{"compound": "dicopper oxide", "space_group": "Cmcm", "method": "HSE06", "remark": "doubtful: it includes the strain energy of another functional's geometry", "formation energy [eV per atom]": -0.40, "lab value": "Cu2O (cubic, Pn-3m): formation enthalpy -166.7 kJ/mol, or -0.5759 eV/atom (298 K)"}